Hf2MnRh in P4/mmm, Cu substituting for Mn, 1 in 8 / r2SCAN+rVV10 / D(E) averaged from about 0.4 eV below to about 0.4 eV above EF: 0.418 states/eV per atom
Ag2Cu7 in C2/m, neutral N interstitial defect, 27-atom host supercell / SOGGA / D(E) averaged from about 0.4 eV below to about 0.4 eV above EF: 0.296 states/eV per atom